- BiKO6Ti2 [P4mm]: HSE06 (remark: doubtful: it relaxed to a cell whose proportions differ from the given one's by over 8%) volume 13.5 Å³/atom
- IrCu4Al5 [P4/m]: r2SCAN volume 13.0 Å³/atom
- BiCsF6Rb2 [R3]: mBEEF volume 23.4 Å³/atom
- Nb3W3Ge2Si [P-62m]: HSE06 formation energy -0.40 eV/atom
- BeSe5Zn4 [I-4m2]: PET-MAD-S 1.6 (machine-learned potential) elastic constant C44 44.35 GPa, Poisson's ratio (Hill average) 0.275, longitudinal speed of sound in a polycrystal 4.590 km/s, transverse speed of sound in a polycrystal 2.558 km/s, elastic Debye temperature 304.6 K
- In3NSb2 [P3m1]: HSE06 volume 27.9 Å³/atom
- CN3TiV3 [Pm-3m]: PBEsol Poisson's ratio (Hill average) 0.253, longitudinal speed of sound in a polycrystal 9.861 km/s, transverse speed of sound in a polycrystal 5.674 km/s, elastic Debye temperature 911.4 K
- AuCuInGaTe2Se2 [P1]: HSE06 hole mass (harmonic mean over directions) 0.161 m_e, energy of mixing from AuCuInGaTe4 and AuCuInGaSe4 in the I-4 structure 10.11 meV/atom
- cubic spinel CdIn2O4, ε_biax = -1% in the (110) plane: PBEsol (remark: doubtful) static dielectric constant 11.1
- GeHf2S4Se2 [Cm]: HSE06+D3(BJ) calculated band gap 0.85 eV
- CaFe2Si2 [I4/mmm], +1% [100] uniaxial strain: HSE12 density of states within about 0.2 eV of the Fermi level 0.300 states/eV per atom, spin polarisation near the Fermi level -22.00 %, largest spin moment on one atom 3.208 μB
- LiHSe [Cc]: PBEsol static dielectric constant 5.5
- BaHg4In4Sr3 [Pm]: r2SCAN density 7.747 g/cm³, mean distance to the nearest neighbour 3.096 Å, lattice constant a 8.135 Å, lattice constant b 5.021 Å, lattice constant c 8.724 Å, β of the conventional cell 91.68 °
- AlPtSr2 [R3m]: optB88-vdW lowest optical phonon at the zone centre (negative if imaginary) 71.39 cm⁻¹
- AlNbO4 [F-43m]: BLYP (remark: doubtful) hole mass (harmonic mean over directions) 2.308 m_e
- CaGa3Ru2 [P6/mmm]: MS2 density of states within about 0.2 eV of the Fermi level 0.801 states/eV per atom
- Al2CoFeMn2 [I4/mmm]: HSE06 magnetic moment 2.05 μB/atom
- AlInTe2 [I4/mcm]: r2SCAN formation energy -0.47 eV/atom
- AlGeO3 [P-31m]: MS-B86bl hole mass (harmonic mean over directions) 0.669 m_e
- AgCaSSe2Y [Cmcm]: PBEsol electron effective mass 0.77 m_e
- Be4CsP3 [P4/mmm]: LDA calculated band gap 0.74 eV
- MgZr [P4/nmm]: HSE06 calculated band gap 0.00 eV
- TaTiW2 [Fm-3m]: mBEEF density of states within about 0.2 eV of the Fermi level 1.103 states/eV per atom, mean Fermi velocity 5.542 10⁵ m/s
- WPtCu [P4/nmm], +1% biaxial strain in the (110) plane: PBEsol volume 14.1 Å³/atom
- Pb2S2SeSn2Te [Pm], +2.4% [100] uniaxial strain: LDA energy relative to the unstrained cell 1.235 meV/atom, uniaxial stress, positive in tension 0.618 GPa
- Mo2SSe2Te [R3m], +2.4% biaxial strain in the (0001) plane, other dimensions held: LC-ωPBE calculated smallest direct gap 3.704 eV
- O8PtSSe [Cm], ε_biax = +1.6% in the (010) plane: PET-OMat-S+D3(BJ) (machine-learned potential) lowest optical phonon at the zone centre (negative if imaginary) 47.09 cm⁻¹
- Al2BaSe2Te2 [Cccm]: rev-vdW-DF2 electron effective mass 0.43 m_e
- AuF2 [Cmce], -2% [001] uniaxial strain: HISS density of states within about 0.2 eV of the Fermi level 0.323 states/eV per atom
- As3Ge2PZn2 [C2]: HSE06 calculated band gap 1.30 eV
- PtCoSi [P4/nmm]: HISS+SOC volume 12.2 Å³/atom
- Cu2FePt [P4mm], at the lattice parameters of FeNiCu2: HSE06 calculated band gap 0.00 eV